DFT results

Ga2NAs (P3m1) | MACE-MPA-0 (machine-learned potential) | volume: 17.3 Å3/atom
ordered In₀.₅Al₀.₅Sb₀.₅As₀.₅ (R3m) | GGA-PBEsol | volume: 28.7 Å3/atom